At the optB88-vdW//rev-vdW-DF2 level, CH3N(C)CH3(ads) → CH3N(C)CH2(ads) + H(ads) on the Ru(0001) surface (remark: not checked against measurements) shows a reaction energy (each species adsorbed separately) of 0.07 eV. At the DFT (PBEsol) level, the band of the Si-Si stretch of SiH3 bonded to Si (mixed with the motion of the slab's own bonds; one mode per cell) at the reacting site after the step SiH4(g) → SiH3* + H* (at the two atoms of one dimer (bare Si and bare Si)) on clean Si0.25Ge0.75(001)-2×1 (2.5 nm² cell) (remark: not checked against measurements; the product may have lower forms; rough, from few k-points) shows an infrared intensity (per cell, summed over both in-plane directions) of 0.3 km/mol. According to r²SCAN+SOC, Tl2PdSe2 (Pbam) (r2SCAN structure, axes c < a < b) (remark: without dispersion, so weakly bound layers or chains may lie too far apart; its Fermi surface is small, so slight doping could change this greatly; it has a gap, or nearly one, in some functional, so may be no metal) has a product ρλ of resistivity and mean free path (constant mean free path, along a) of 532 ×10⁻¹⁶ Ω m², a product ρλ of resistivity and mean free path (constant mean free path, along b) of 270 ×10⁻¹⁶ Ω m², a product ρλ of resistivity and mean free path (constant mean free path, along c) of 359 ×10⁻¹⁶ Ω m² and a product ρλ of resistivity and mean free path (constant mean free path, from the conductivity's mean over directions) of 359 ×10⁻¹⁶ Ω m². At the r²SCAN (VASP) level, Ge_Si at the (4,1) SF on (0001) in carborundum (SiC) (P6_3mc) (4H polytype, Zhdanov numbers counted towards the Si face, charge 0) (remark: not checked against measurements) shows a segregation energy (on the site nearest the fault plane, negative if bound, from the bulk's hexagonal site) of 0.020 eV and a segregation energy (on the lowest site near the fault, negative if bound, from the bulk's hexagonal site) of 0.001 eV.